DFT results

Within SevenNet-0 (machine-learned potential), a neutral N vacancy (site 4 of 4) in In5AlN6 (R3) (24-atom cell, from the pure elements) is found to have a formation energy of 1.12 eV.